Simulation summary

PBEsol run on monoclinic GeSi₂N₄ (P2₁/m), pressurized to 5 GPa finished: cell length a = 7.678 Å, lattice parameter b = 2.946 Å, unit-cell edge length c = 7.717 Å, density = 4.045 g cm⁻³, mean NN distance = 1.737 Å
rev-vdW-DF2 run on SnSi6C5Ge2 (R3m) finished: cell length a = 3.216 Å, unit-cell edge length c = 66.98 Å, density = 4.090 g cm⁻³, mean NN distance = 2.030 Å
PBEsol run on hexagonal TiCo₆SiGe₅ (P6mm), pressurized to 5 GPa finished: cell length a = 4.888 Å, unit-cell edge length c = 7.591 Å, density = 8.380 g cm⁻³, mean NN distance = 2.396 Å, minimum first-shell distance around Co = 2.358 Å, maximum first-shell bond length around cobalt = 2.542 Å
PBEsol run on Si3Ge5 (P-43m) finished: cell length a = 5.587 Å, density = 4.260 g cm⁻³, mean NN distance = 2.415 Å
PBE run on monoclinic ScYSi₂O₇ (C2), biaxial ε_∥ = -1%, (001) plane finished: cell length a = 6.683 Å, lattice parameter b = 8.688 Å, unit-cell edge length c = 4.779 Å, density = 3.690 g cm⁻³, mean NN distance = 1.737 Å, minimum first-shell distance around Si = 1.636 Å
PBE run on tetragonal NbZrHfN₃ (I4mm), biaxial ε_∥ = +0.8%, (001) plane finished: cell length a = 3.218 Å, unit-cell edge length c = 13.57 Å, density = 9.560 g cm⁻³, mean NN distance = 2.219 Å, minimum first-shell distance around N = 2.154 Å, maximum first-shell bond length around nitrogen = 2.368 Å
PBE run on monoclinic CoTb₂Si₂ (C2/m) finished: cell length a = 10.52 Å, lattice parameter b = 4.143 Å, unit-cell edge length c = 10.03 Å, angle β between the conventional lattice vectors a and c = 119.4 °
PBE run on trigonal GeSi₇C₈ (P3m1), [0001] axis strained uniaxially by +0.75% finished: cell length a = 3.112 Å, unit-cell edge length c = 20.55 Å, density = 3.521 g cm⁻³, mean NN distance = 1.905 Å, minimum first-shell distance around C = 1.892 Å, maximum first-shell bond length around carbon = 2.020 Å
PBE+D3(BJ) run on trigonal PtSnS₄ (P-3m1), biaxial ε_∥ = +1%, (0001) plane finished: cell length a = 3.650 Å, unit-cell edge length c = 10.49 Å, density = 6.062 g cm⁻³, mean NN distance = 2.494 Å, minimum first-shell distance around Pt = 2.410 Å, maximum first-shell bond length around platinum = 2.410 Å
PBE run on trigonal MoTiCN (P3m1), [1-100] axis strained uniaxially by +0.5% finished: cell length a = 2.945 Å, unit-cell edge length c = 11.04 Å, density = 6.820 g cm⁻³, mean NN distance = 2.161 Å, minimum first-shell distance around Ti = 2.127 Å, maximum first-shell bond length around titanium = 2.237 Å
LDA run on orthorhombic CoRh (Cmmm) finished: cell length a = 2.627 Å, lattice parameter b = 4.377 Å, unit-cell edge length c = 4.228 Å, density = 11.05 g cm⁻³, mean NN distance = 2.489 Å, shortest distance between rhodium and a neighbouring atom = 2.489 Å
PBEsol run on rhombohedral Co₆Fe (R-3m) finished: cell length a = 2.457 Å, unit-cell edge length c = 42.24 Å, density = 9.233 g cm⁻³, mean NN distance = 2.445 Å, minimum first-shell distance around Fe = 2.457 Å, maximum first-shell bond length around iron = 2.491 Å